First-principles data

Crystal  System  Method  Remark  Electron barrier (interface that the polarization points away from) [eV]  Electron barrier (interface that the polarization points toward) [eV]  Hole barrier (interface that the polarization points away from) [eV]  Hole barrier (interface that the polarization points toward) [eV]
orthorhombic (Pca2_1) Hf0.5Zr0.5O2(001) ferroelectric capacitor with Mo(110) electrodes at zero bias  8 cation monolayers, chemically ordered alloy, epitaxially strained bcc Mo, ideal abrupt monodomain, nonpolar reference cubic fluorite, Ta substituted for the electrode metal in the plane next to the film at the top interface, P pointing into the top interface  PBEsol on r²SCAN+rVV10 geometries  the same calculation in HSE06 missed its lab check  1.31  1.02  2.73  3.03
Ir(111)/wz-Al0.86B0.14N(0001)/Ir(111) heterostructure under short-circuit conditions  8-cation-layer monodomain film, zigzag-chain ordering of the minority cation, abrupt interfaces, face-centered cubic iridium strained to match  LDA on r²SCAN+rVV10 geometries  the same calculation in HSE06 missed its lab check  3.14  2.50  1.33  1.97
polar orthorhombic Hf0.5Zr0.5O2(111) thin film (space group Pca2_1) with rhodium (111) top and bottom electrodes shorted together  6 cation planes thick, ordered alloy, fcc Rh strained to fit the film, abrupt single-domain model, polarization counted from cubic fluorite, with 1/2 H added for each outermost cation at its top interface, polarized away from the top interface  LDA on r²SCAN+rVV10 geometries  the same calculation in HSE06 missed its lab check  1.83  1.85  2.13  2.11
a shorted capacitor of polar (Pca21) Hf0.5Zr0.5O2 (001) on Ti-ended TiN(111) and under Al(111)  8 cation planes thick, ordered alloy, rock-salt TiN and fcc Al strained to fit the film, abrupt single-domain model, polarization counted from cubic fluorite, polarized away from the top interface  TASK on r²SCAN+rVV10 geometries  the same calculation in HSE06 missed its lab check; the top electrode is strained by up to 6.9%; an electrode reconstructed; the film became distorted at an interface  1.54  0.51  3.74  4.77
Mo(110)/wz-Al0.67Sc0.33N(0001)/Mo(110) heterostructure under short-circuit conditions  8 cation planes thick, ordered alloy with zigzag chains of the rarer cation, bcc Mo strained to fit the film, abrupt single-domain model, with Ta in place of the metal of the electrode's first plane at its top interface, polarized toward the top interface  PBEsol with a finer k-mesh on r²SCAN+rVV10 geometries  the same calculation in HSE06 missed its lab check  0.82  1.19  2.05  1.67
orthorhombic (Pca2_1) HfO2(111) ferroelectric capacitor with Ru(0001) electrodes at zero bias  6 cation planes thick, hcp Ru strained to fit the film, abrupt single-domain model, polarization counted from cubic fluorite, with 1 O removed for each outermost cation at its top interface, polarized away from the top interface  LDA on r²SCAN+rVV10 geometries  the same calculation in HSE06 missed its lab check  1.55  1.92  2.75  2.38